Calculated properties

transition-state theory on optB88-vdW//r2SCAN+rVV10 gives the reaction Ru(PhEt)(Et-chd) → Ru(PhEt)* + Et-chd (Ru(PhEt)(Et-chd) = (1-ethyl-1,4-cyclohexadiene)(ethylbenzene)ruthenium) at a full inhibitor layer of butylphosphonic acid (bound by BuPO3H2 + OH* → PC4H10O3* + H2O; 3.4 per nm²), less one molecule per cell, on amorphous SiO2 surface bearing 4.1 OH groups per nm² (A = 1.45 nm², P = 10 Pa) (remark: not checked against measurements; from a constrained structure, not a true saddle; one patch of a glass that a learned potential made; the constraint may raise the top; the slab has a lower form; the true top may be higher; with estimated vibrations) a common logarithm of the forward reaction rate coefficient (per second, from the adsorbed state) at 250 °C of -17.2.

transition-state theory on ωB97M-V//r2SCAN+rVV10 gives the reaction O-[C3H9Si]* + Hf(OtBu)4 → O-Hf(OtBu)3* + [C3H9Si]OtBu (Hf(OtBu)4 = tetrakis(tert-butoxo)hafnium) at a full inhibitor layer of (dimethylamino)trimethylsilane (bound by SiMe3(NMe2) + H* → SiC3H9* + C2H7N; 2.5 per nm²) on amorphous HfO2 surface bearing 6.7 OH groups per nm² (A = 1.19 nm², P = 10 Pa) (remark: not checked against measurements; crowded by its periodic images; one patch of a glass that a learned potential made; with estimated vibrations) a common logarithm of the forward reaction rate coefficient (per second, from the adsorbed state) at 250 °C of -8.5.

transition-state theory on rev-vdW-DF2//r2SCAN+rVV10 predicts that the reaction W(CO)6 → WC6O6* (in which the surface's Si-N bond parts) on NH2/NH-terminated amorphous Si3N4 (4.3 NH2/nm², 4.3 NH/nm²) (A = 1.16 nm², P = 10 Pa) (remark: this method missed its lab check on sticking probabilities; its edge-sharing tetrahedra may be unusually reactive; one patch of a glass that a learned potential made; the slab has a lower form) has a common logarithm of the forward reaction rate coefficient (per second, from the adsorbed state) at 250 °C of 0.8.

transition-state theory on rev-vdW-DF2//r2SCAN+rVV10 predicts that the reaction [C6H6N]* + Ru(PhEt)(Et-chd) → [C6H6N]Ru(PhEt)* + Et-chd (Ru(PhEt)(Et-chd) = (1-ethyl-1,4-cyclohexadiene)(ethylbenzene)ruthenium) at a full inhibitor layer of aniline (bound by aniline → C6H6N* + ½ H2; 4.5 per nm²) on bare TiN(100) (1.78 nm² cell, gas at 10 Pa) (remark: not checked against measurements; from a constrained structure, not a true saddle; its electronic state is in doubt; with estimated vibrations) has a common logarithm of the forward reaction rate coefficient (per second, from the adsorbed state) at 250 °C of -48.5.

transition-state theory on rev-vdW-DF2//r2SCAN+rVV10 predicts that the reaction MoOCl4 → MoOCl3* + Cl* on amorphous Al2O3 with a surface F density of 7.2 nm⁻² (A = 1.11 nm², P = 10 Pa) (remark: this method missed its lab check on sticking probabilities; includes a rearrangement of the surface; one patch of a glass that a learned potential made; the slab has a lower form; with estimated vibrations) has a common logarithm of the forward reaction rate coefficient (per second, from the adsorbed state) at 250 °C of 5.9.

transition-state theory on optB88-vdW//r2SCAN+rVV10 predicts that the reaction Ti(NMe2)4 → Ti(NMe2)3* + NMe2* (Ti(NMe2)4 = tetrakis(dimethylamido)titanium) at a full inhibitor layer of bis(dimethylamino)dimethylsilane (bound by SiMe2(NMe2)2 → SiC6H17N2* + ½ H2; 1.9 per nm²) on clean (0001) facet of Ru (A = 1.57 nm², P = 10 Pa) (remark: not checked against measurements; a structure isn't fully relaxed; from a constrained structure, not a true saddle; the inhibitors move aside, over an unknown barrier; with estimated vibrations) has a common logarithm of the forward reaction rate coefficient (per second, from the adsorbed state) at 250 °C of -17.0.

transition-state theory on rev-vdW-DF2//r2SCAN+rVV10 predicts that the reaction HfCp(NMe2)3 → Hf(C5H5)(NMe2)2* + NMe2* (HfCp(NMe2)3 = (cyclopentadienyl)tris(dimethylamido)hafnium) at a full inhibitor layer of acetylacetone (enol) (bound by Hacac → C5H7O2* + ½ H2; 2.7 per nm²) on clean (111) facet of Cu (A = 1.48 nm², P = 10 Pa) (remark: not checked against measurements; a structure isn't fully relaxed; from a constrained structure, not a true saddle; the inhibitors move aside, over an unknown barrier; with estimated vibrations) has a common logarithm of the forward reaction rate coefficient (per second, from the adsorbed state) at 250 °C of -12.6.

transition-state theory on rev-vdW-DF2//r2SCAN+rVV10 gives the reaction [C5H4N]* + Hf(MeCp)2Me(OMe) → Me* + [C5H4N]Hf(MeCp)2(OMe)* (Hf(MeCp)2Me(OMe) = methoxo(methyl)bis(methylcyclopentadienyl)hafnium) at a full inhibitor layer of pyridine (bound by pyridine → C5H4N* + ½ H2; 4.7 per nm²), less one molecule per cell, on bare W(110) (1.48 nm² cell, gas at 10 Pa) (remark: not checked against measurements; from a constrained structure, not a true saddle; the top may be a constrained point on the way into the layer; with estimated vibrations) a common logarithm of the forward reaction rate coefficient (per second, from the adsorbed state) at 250 °C of 0.8.